First-principles data

compound; symmetry; theory; result; lab value
AgCuS; Cmcm; r²SCAN; "density ρ 6.14 g/cm3; energy relative to competing phases 12 meV per atom; cohesive energy 3.42 eV atom⁻¹"; density = 6.26 g/cm³ (stromeyerite, from X-ray cell)
Cs2Ti2O5 (cesium titanium oxide); R32; r²SCAN; "density ρ 3.44 g/cm3; cohesive energy 5.64 eV atom⁻¹"; -
LiRhZr2S6 (lithium rhodium zirconium sulfide); R-3; r²SCAN; "density ρ 3.89 g/cm3; energy relative to competing phases 50 meV per atom; cohesive energy 5.04 eV atom⁻¹"; -
CsH (cesium hydride); I4/mcm; r²SCAN; "density ρ 2.52 g/cm3; energy relative to competing phases 53 meV per atom; cohesive energy 1.72 eV atom⁻¹"; "CsH (B1, Fm-3m): density = 3.4 g/cm³; CsH (Fm-3m): cohesive energy = 82 kcal/mol (atomization energy per formula unit)"
Cs2Zn2W3O12 (cesium zinc tungsten oxide); R3; r²SCAN; "density ρ 5.59 g/cm3; cohesive energy 5.46 eV atom⁻¹"; -
Li2NiMnO4 (lithium nickel manganese oxide); P2/c; GGA-PBE; "density ρ 4.54 g/cm3; energy relative to competing phases 58 meV per atom; cohesive energy 4.70 eV atom⁻¹"; -
Co3Sn2Ge; P6/mmm; r²SCAN; "density ρ 8.29 g/cm3; cohesive energy 4.01 eV atom⁻¹; total DOS at the Fermi energy 0.464 per eV per atom"; -
MnO (manganese oxide); P4_2/mnm; r²SCAN; "density ρ 4.35 g/cm3; energy relative to competing phases 43 meV per atom; cohesive energy 4.90 eV atom⁻¹"; "MnO (Fm-3m): cohesive energy = 915.1 kJ/mol (298 K); MnO (manganosite, periclase group, Fm-3m): density = 5.365 g/cm³"
RbTlSn2Se6; P1; r²SCAN; "density ρ 5.03 g/cm3; energy relative to competing phases 8 meV per atom; cohesive energy 3.05 eV atom⁻¹"; -
FeGaF6 (iron gallium fluoride); R-3; r²SCAN; "density ρ 4.12 g/cm3; energy relative to competing phases 13 meV per atom; cohesive energy 4.35 eV atom⁻¹"; -
TlCu2S2; I4/mmm; r²SCAN; "density ρ 6.83 g/cm3; energy relative to competing phases -22 meV per atom; cohesive energy 3.51 eV atom⁻¹; total DOS at the Fermi energy 0.51 per eV per atom"; -
K2NaAlP2 (potassium sodium aluminum phosphide); Ibam; r2SCAN+rVV10; "density ρ 2.13 g/cm3; energy relative to competing phases -66 meV per atom; cohesive energy 3.01 eV atom⁻¹"; K2NaAlP2 (phase not stated): density = 2.1 g/cm³ (orthorhombic, X-ray density)
HoNiSi (holmium nickel silicide); Pnma; GGA-PBE; "density ρ 8.25 g/cm3; energy relative to competing phases -41 meV per atom; total DOS at the Fermi energy 0.60 per eV per atom"; -
CaRuRhP2; P4/nmm; r²SCAN; "density ρ 6.40 g/cm3; cohesive energy 5.15 eV atom⁻¹; total DOS at the Fermi energy 0.451 per eV per atom"; -
As1 Fe2 O5; Pnnm; r2SCAN+U; "density ρ 4.13 g/cm3; energy relative to competing phases 43 meV per atom"; -
BiAuO2; C2/c; r²SCAN; "density ρ 9.45 g/cm3; cohesive energy 3.60 eV atom⁻¹"; -